Within scalar-relativistic r2SCAN, an isolated neutral Ga–Xe atom pair (lowest electronic state found, relative to the separate atoms) (remark: not checked against measurements) is found to have an E_int at R = 1.3 Å of 57.36 eV, an E_int at R = 1.4 Å of 39.96 eV, an E_int at R = 1.5 Å of 28.04 eV, an E_int at R = 1.6 Å of 19.76 eV, an E_int at R = 1.8 Å of 9.908 eV and an E_int at R = 2 Å of 5.012 eV.
Within scalar-relativistic CCSD(T), an isolated neutral V–In atom pair (lowest electronic state found, relative to the separate atoms) (remark: not checked against measurements; less sure, as one determinant describes the pair poorly) is found to have an E_int at R = 1.6 Å of 13.86 eV.
an isolated pair of neutral Ge and Zr atoms (lowest electronic state found, relative to the separate atoms) was studied in scalar-relativistic LDA (remark: not checked against measurements), where its E_int at R = 1.3 Å equals 38.97 eV, its E_int at R = 1.4 Å equals 24.38 eV, its E_int at R = 1.5 Å equals 14.73 eV, its E_int at R = 1.6 Å equals 8.270 eV, its E_int at R = 1.8 Å equals 0.728 eV and its E_int at R = 2 Å equals -2.522 eV.
an isolated pair of neutral Fe and Re atoms (lowest electronic state found, relative to the separate atoms) was studied in scalar-relativistic MP2 (remark: not checked against measurements; lacks spin-orbit coupling, which matters here; less sure, as one determinant describes the pair poorly; far from CCSD(T), as second order isn't enough), where its E_int at R = 1.6 Å equals -0.793 eV.
Within scalar-relativistic ωB97M-V, an isolated pair of neutral I and Xe atoms (lowest electronic state found, relative to the separate atoms) (remark: not checked against measurements) is found to have an E_int at R = 0.8 Å of 817.3 eV, an E_int at R = 0.9 Å of 528.7 eV, an E_int at R = 1 Å of 347.7 eV, an E_int at R = 1.1 Å of 235.6 eV, an E_int at R = 1.2 Å of 164.0 eV and an E_int at R = 1.3 Å of 116.4 eV.
an isolated pair of neutral Co and Ta atoms (lowest electronic state found, relative to the separate atoms) was studied in scalar-relativistic ωB97M-V (remark: not checked against measurements), where its E_int at R = 0.3 Å equals 10741.9 eV, its E_int at R = 0.35 Å equals 7100.7 eV, its E_int at R = 0.4 Å equals 4784.1 eV, its E_int at R = 0.45 Å equals 3321.8 eV, its E_int at R = 0.5 Å equals 2372.4 eV and its E_int at R = 0.6 Å equals 1271.8 eV.
an isolated neutral Mn–Pt atom pair (lowest electronic state found, relative to the separate atoms) was studied in scalar-relativistic LDA (remark: not checked against measurements; lacks spin-orbit coupling, which matters here), where its E_int at R = 1.6 Å equals 2.927 eV, its E_int at R = 1.8 Å equals -2.578 eV and its E_int at R = 2 Å equals -4.424 eV.
Within scalar-relativistic PBE0, an isolated neutral B–F atom pair (lowest electronic state found, relative to the separate atoms) (remark: not checked against measurements) is found to have an E_int at R = 0.25 Å of 702.9 eV, an E_int at R = 0.3 Å of 480.4 eV, an E_int at R = 0.35 Å of 348.4 eV, an E_int at R = 0.4 Å of 260.4 eV, an E_int at R = 0.45 Å of 192.4 eV and an E_int at R = 0.5 Å of 139.1 eV.
Within scalar-relativistic Hartree-Fock, an isolated pair of neutral Fe and Br atoms (lowest electronic state found, relative to the separate atoms) (remark: not checked against measurements) is found to have an E_int at R = 2 Å of -1.230 eV.
Within scalar-relativistic ωB97M-V, an isolated neutral Ag–Bi atom pair (lowest electronic state found, relative to the separate atoms) (remark: not checked against measurements) is found to have an E_int at R = 0.9 Å of 526.1 eV, an E_int at R = 1 Å of 335.6 eV and an E_int at R = 1.1 Å of 218.5 eV.
an isolated pair of neutral O and Tc atoms (lowest electronic state found, relative to the separate atoms) was studied in scalar-relativistic PBE0 (remark: not checked against measurements), where its E_int at R = 0.45 Å equals 937.3 eV, its E_int at R = 0.5 Å equals 695.6 eV, its E_int at R = 0.6 Å equals 384.9 eV, its E_int at R = 0.7 Å equals 208.4 eV, its E_int at R = 0.8 Å equals 112.6 eV and its E_int at R = 0.9 Å equals 60.79 eV.
Within scalar-relativistic ωB97M-V, an isolated neutral He–Re atom pair (lowest electronic state found, relative to the separate atoms) (remark: not checked against measurements; lacks spin-orbit coupling, which matters here) is found to have an E_int at R = 1.2 Å of 8.633 eV, an E_int at R = 1.3 Å of 5.868 eV, an E_int at R = 1.4 Å of 4.255 eV, an E_int at R = 1.5 Å of 3.350 eV, an E_int at R = 1.6 Å of 2.564 eV and an E_int at R = 1.8 Å of 1.526 eV.
Within scalar-relativistic Hartree-Fock, an isolated pair of neutral Ga and Tc atoms (lowest electronic state found, relative to the separate atoms) (remark: not checked against measurements) is found to have an E_int at R = 0.3 Å of 8443.8 eV, an E_int at R = 0.35 Å of 5681.2 eV, an E_int at R = 0.4 Å of 3929.7 eV, an E_int at R = 0.45 Å of 2822.6 eV, an E_int at R = 0.5 Å of 2081.1 eV and an E_int at R = 0.6 Å of 1090.1 eV.
an isolated pair of neutral Rb and Y atoms (lowest electronic state found, relative to the separate atoms) was studied in scalar-relativistic Hartree-Fock (remark: not checked against measurements), where its E_int at R = 2.2 Å equals 4.908 eV, its E_int at R = 2.4 Å equals 2.900 eV, its E_int at R = 2.6 Å equals 1.760 eV, its E_int at R = 2.8 Å equals 1.072 eV, its E_int at R = 3 Å equals 0.636 eV and its E_int at R = 3.25 Å equals 0.320 eV.
an isolated pair of neutral Ru and Pt atoms (lowest electronic state found, relative to the separate atoms) was studied in scalar-relativistic Hartree-Fock (remark: not checked against measurements), where its E_int at R = 0.9 Å equals 417.3 eV and its E_int at R = 1 Å equals 252.0 eV.
Within scalar-relativistic CCSD(T), an isolated neutral Be–I atom pair (lowest electronic state found, relative to the separate atoms) (remark: not checked against measurements) is found to have an E_int at R = 0.45 Å of 652.0 eV, an E_int at R = 0.5 Å of 495.9 eV, an E_int at R = 0.6 Å of 293.7 eV, an E_int at R = 0.7 Å of 179.2 eV, an E_int at R = 0.8 Å of 113.9 eV and an E_int at R = 0.9 Å of 75.37 eV.